{"formula": "amorphous In-Ga-Zn oxide (In:Ga:Zn = 2:1:3)", "case": "24 In atoms, defect-free, quenched sample 4", "xc": "r²SCAN", "remark": "not checked against measurements; a learned potential made the glass", "initial-state In 1s core-level shift (CLS) from the mean binding energy of all In sites, averaged over the 11 with 5 O nearest neighbours [eV]": 0.18, "initial-state In 1s core-level shift (CLS) from the mean binding energy of all In sites, averaged over the 13 with 6 O nearest neighbours [eV]": -0.15}